YCrNbO6 (space group Pc, monoclinic) was studied in r2SCAN+U, where its average volume per atom equals 11 A^3/atom.

MoCr2Al8 (space group C2/m, monoclinic) was studied in r²SCAN, where its average volume per atom equals 15 A^3/atom.